Simulation summary

Q: What does DD-RSH-CAM give for a nitrogen atom occupying an oxygen lattice site (N_{O}) in O3W (No. 14) (4e Wyckoff site, 2 W neighbours, mean distance 1.97 Å)?
A: The N–W nearest-neighbour bond length for charge -1 is 1.69 Å and the N off-site displacement, q = -1 is 0.06 Å.